{"formula": "Pd5AgTe", "sg": "P4/mmm", "xc": "r2SCAN", "imaginary part of the interband dielectric function at 0.5 eV": 49, "imaginary part of the interband dielectric function at 0.75 eV": 47, "imaginary part of the interband dielectric function at 1 eV": 47, "imaginary part of the interband dielectric function at 1.25 eV": 31, "imaginary part of the interband dielectric function at 1.5 eV": 22, "imaginary part of the interband dielectric function at 2 eV": 19}
{"formula": "Sc2GeSb", "sg": "Cmcm", "xc": "r2SCAN", "imaginary part of the interband dielectric function at 3 eV": 14, "imaginary part of the interband dielectric function at 5 eV": 8.9}
{"formula": "Y2IrSi2", "sg": "P4/mbm", "xc": "r2SCAN", "imaginary part of the interband dielectric function at 0.5 eV": 32, "imaginary part of the interband dielectric function at 0.75 eV": 28, "imaginary part of the interband dielectric function at 1 eV": 14, "imaginary part of the interband dielectric function at 1.25 eV": 11, "imaginary part of the interband dielectric function at 1.5 eV": 10, "imaginary part of the interband dielectric function at 2 eV": 13}
{"formula": "Sn2AlCa8", "sg": "Immm", "xc": "r2SCAN", "imaginary part of the interband dielectric function at 3 eV": 9.6, "imaginary part of the interband dielectric function at 5 eV": 4.3}
{"formula": "AgCa2Sb2", "sg": "C2/m", "xc": "r2SCAN+rVV10", "imaginary part of the interband dielectric function at 0.5 eV": 19, "imaginary part of the interband dielectric function at 0.75 eV": 18, "imaginary part of the interband dielectric function at 1 eV": 18, "imaginary part of the interband dielectric function at 1.25 eV": 16, "imaginary part of the interband dielectric function at 1.5 eV": 15, "imaginary part of the interband dielectric function at 2 eV": 12}
{"formula": "AuRh2Y4", "sg": "R-3m", "xc": "r2SCAN", "imaginary part of the interband dielectric function at 3 eV": 9.9, "imaginary part of the interband dielectric function at 5 eV": 9.2}
{"formula": "AuCuPdMg3Y3", "sg": "P-6", "xc": "r2SCAN", "imaginary part of the interband dielectric function at 3 eV": 8.0, "imaginary part of the interband dielectric function at 5 eV": 5.5}
{"formula": "Pt4PdCo4", "sg": "I4/mmm", "xc": "r2SCAN", "imaginary part of the interband dielectric function at 3 eV": 11, "imaginary part of the interband dielectric function at 5 eV": 5.6}